First-principles data

Q: What does PET-OMAD-S+D3(BJ) (machine-learned potential) give for AlB5N6 in P-62m (+3% biaxial strain in the (0001) plane)?
A: The strain-induced change in total energy is 48.60 meV atom⁻¹ and the mean biaxial stress (tension positive) is 26.45 GPa.

Task: estimate the PBE result for ordered GaP$_{0.5}$As$_{0.5}$ in No. 156 (-3% (10-10) biaxial strain).
Answer: strain-induced change in total energy 20.53 meV atom⁻¹ and mean biaxial stress (tension positive) -5.007 GPa

Q: What does PET-OMAD-S (machine-learned potential) give for Ti$_3$V$_2$N$_5$ in No. 166 (under uniaxial strain of +3% in the [0001] direction)?
A: The strain-induced change in total energy is 7.082 meV atom⁻¹ and the uniaxial stress (tension positive) is 8.456 GPa.

Q: What does PET-OMat-S+D3(BJ) (machine-learned potential) give for Sr2ScTaO6 in P4/mmm (+3.6% shear strain between [110] and [001])?
A: The strain-induced change in total energy is 3.768 meV atom⁻¹ and the stress in shear is 2.512 GPa.

Q: What does PBEsol give for AsTe in No. 225 (-0.5% (111) biaxial strain)?
A: The strain-induced change in total energy is 0.093 meV atom⁻¹ and the mean biaxial stress (tension positive) is -0.210 GPa.

Task: estimate the MEAM (force field) result for PdNi$_3$ in No. 12 (uniaxial [001] strain of +2.4%, laterally clamped).
Answer: strain-induced change in total energy 5.054 meV atom⁻¹ and uniaxial stress (tension positive) 5.474 GPa

Q: What does LDA give for zinc-blende InAs in No. 216 (-0.8% (001) biaxial strain)?
A: The strain-induced change in total energy is 0.840 meV atom⁻¹ and the mean biaxial stress (tension positive) is -0.630 GPa.

Q: What does PET-MAD-S 1.6 (machine-learned potential) give for ordered Zr$_{0.4}$Ti$_{0.6}$N in No. 139 (under biaxial strain of +1.5% in the (001) plane, other dimensions fixed)?
A: The strain-induced change in total energy is 8.878 meV atom⁻¹ and the mean biaxial stress (tension positive) is 8.524 GPa.

Task: estimate the SevenNet-l3i5 (machine-learned potential) result for ScHf$_4$N$_5$ in No. 87 (under uniaxial strain of -3% in the [110] direction).
Answer: strain-induced change in total energy 10.86 meV atom⁻¹ and uniaxial stress (tension positive) -10.06 GPa

Q: What does SevenNet-l3i5 (machine-learned potential) give for Ti2NbWCo8 in Pmm2 (+2% biaxial strain in the (010) plane)?
A: The strain-induced change in total energy is 9.964 meV atom⁻¹ and the mean biaxial stress (tension positive) is 6.186 GPa.

Task: estimate the MACE-MPA-0 (machine-learned potential) result for MgCuZn$_4$O$_6$ in No. 156 (+3% (0001) biaxial strain).
Answer: strain-induced change in total energy 12.80 meV atom⁻¹ and mean biaxial stress (tension positive) 5.317 GPa

Q: What does rev-vdW-DF2 give for LiAuTaCl$_6$ in No. 146 (uniaxial [1-100] strain of -3%, laterally clamped)?
A: The strain-induced change in total energy is 3.073 meV atom⁻¹ and the uniaxial stress (tension positive) is -1.303 GPa.

Q: What does MACE-MPA-0 (machine-learned potential) give for InGaAlN$_3$ in No. 156 (under uniaxial strain of +2.4% in the [0001] direction)?
A: The strain-induced change in total energy is 6.983 meV atom⁻¹ and the uniaxial stress (tension positive) is 7.166 GPa.

Task: estimate the PBE+D3(BJ) result for ZrPtP2Cl2 in Pm (-0.5% uniaxial strain along [100]).
Answer: strain-induced change in total energy 0.125 meV atom⁻¹ and uniaxial stress (tension positive) -0.387 GPa

Q: What does rVV10 give for ordered W$_{0.5}$Mo$_{0.5}$O$_3$ in No. 26 (under uniaxial strain of -0.5% in the [010] direction)?
A: The strain-induced change in total energy is 0.194 meV atom⁻¹ and the uniaxial stress (tension positive) is -0.947 GPa.

Task: estimate the GFN1-xTB (tight binding) result for willemite-II Si3N4 in I-43d (-1% biaxial strain in the (001) plane).
Answer: strain-induced change in total energy 1.953 meV atom⁻¹ and mean biaxial stress (tension positive) -3.002 GPa

Q: What does PET-OMat-S (machine-learned potential) give for InGa$_2$Al$_3$P$_6$ in No. 6 (+0.5% (010) biaxial strain)?
A: The strain-induced change in total energy is 0.531 meV atom⁻¹ and the mean biaxial stress (tension positive) is 0.788 GPa.

Q: What does PBEsol give for ordered In$_{0.5}$Ga$_{0.5}$As$_{0.5}$P$_{0.5}$ in No. 8 (-3% (010) biaxial strain)?
A: The strain-induced change in total energy is 19.29 meV atom⁻¹ and the mean biaxial stress (tension positive) is -4.271 GPa.

Q: What does EAM (force field) give for Ti$_3$MoCo$_2$ in No. 42 (uniaxial [100] strain of +3%, laterally clamped) (remark: doubtful: it relaxed to a cell whose proportions differ from the given one's by over 8%)?
A: The strain-induced change in total energy is 8.569 meV atom⁻¹ and the uniaxial stress (tension positive) is 5.805 GPa.

Q: What does r2SCAN give for ScInO3 in R3c (-1% biaxial strain in the (10-10) plane)?
A: The strain-induced change in total energy is 2.075 meV atom⁻¹ and the mean biaxial stress (tension positive) is -2.729 GPa.

Q: What does PET-OMat-S+D3(BJ) (machine-learned potential) give for ScInAlN$_3$ in No. 44 (under uniaxial strain of -0.5% in the [100] direction)?
A: The strain-induced change in total energy is 0.357 meV atom⁻¹ and the uniaxial stress (tension positive) is -2.091 GPa.

Task: estimate the PBEsol result for calcite-type NaNO$_3$ (+2.4% (0001) biaxial strain).
Answer: strain-induced change in total energy 2.267 meV atom⁻¹ and mean biaxial stress (tension positive) 1.447 GPa

Task: estimate the PET-OMat-S (machine-learned potential) result for Ni$_3$B in No. 62 (under uniaxial strain of +2.4% in the [010] direction).
Answer: strain-induced change in total energy 3.083 meV atom⁻¹ and uniaxial stress (tension positive) 4.275 GPa

Task: estimate the EAM (force field) result for Ta$_2$WMo$_2$ in No. 69 (-1.5% (001) biaxial strain).
Answer: strain-induced change in total energy 9.913 meV atom⁻¹ and mean biaxial stress (tension positive) -6.577 GPa